At the r²SCAN level, substitutional hydrogen on an oxygen site (H_O) in amorphous Ga2O3 (24 sampled sites that can trap electrons, Fermi level at the conduction band minimum) (remark: a learned potential made the glass; not checked against measurements) shows a share of sites whose stable charge is +1 of 88 % and a share of sites whose stable charge is -1 of 12 %.

According to HSE06, an O vacancy holding one H in amorphous Ga-Zn oxide (Ga:Zn = 1:1) (24 sampled sites that can trap electrons, Fermi level at the conduction band minimum) (remark: a learned potential made the glass; not checked against measurements) has a share of sites whose stable charge is +1 of 75 % and a share of sites whose stable charge is -1 of 25 %.

At the r²SCAN level, a single H substituting for one O in amorphous In–Ga oxide of composition In:Ga = 1:2 (24 sampled sites that can trap electrons, Fermi level at the conduction band minimum) (remark: a learned potential made the glass; not checked against measurements) shows a share of sites whose stable charge is +1 of 100 %.

At the HSE06 level, hydrogen interstitial (H_i) in a-In-Ga-Zn-O with In:Ga:Zn = 2:3:1 (32 sampled sites that can trap electrons, Fermi level at the conduction band minimum) (remark: a learned potential made the glass) shows a share of sites whose stable charge is +1 of 100 %.

At the r²SCAN level, an O vacancy holding one H in amorphous In-Ga oxide (In:Ga = 2:1) (17 sampled sites that can trap electrons, Fermi level at the conduction band minimum) (remark: a learned potential made the glass; not checked against measurements) shows a share of sites whose stable charge is +1 of 100 %.

According to HSE06, a single H substituting for one O in amorphous In–Ga oxide of composition In:Ga = 3:1 (16 sampled sites that can trap electrons, Fermi level at the conduction band minimum) (remark: a learned potential made the glass; not checked against measurements) has a share of sites whose stable charge is +1 of 100 %.

According to r²SCAN, hydrogen interstitial (H_i) in a-In-Ga-Zn-O with In:Ga:Zn = 1:4:1 (32 sampled sites that can trap electrons, Fermi level at the conduction band minimum) (remark: a learned potential made the glass) has a share of sites whose stable charge is +1 of 100 %.

According to DD-PBE0, hydrogen interstitial (H_i) in a-In-Ga-Zn-O with In:Ga:Zn = 2:1:3 (28 sampled sites that can trap electrons, Fermi level at the conduction band minimum) (remark: a learned potential made the glass) has a share of sites whose stable charge is +1 of 96 % and a share of sites whose stable charge is -1 of 4 %.